Calculated properties

Nb6CuAsP [P-6]; PBEsol (remark: doubtful: the cell and its end members may not have kept one structure); mixing energy relative to Nb6CuP2 and Nb6CuAs2 in the P-62m structure: -23.55 meV/atom